DFT results

| Crystal | Space group | Case | Method | Calculated min. direct gap [eV] |
|---|---|---|---|---|
| cubic H6Li2Pt | Fm-3m, No. 225 | uniaxially strained by -2% along [110] | DD-RSH-CAM | 6.236 |
| monoclinic Mg5SSe4SnTe | Cm, No. 8 | - | DFT-HSE06 | 2.151 |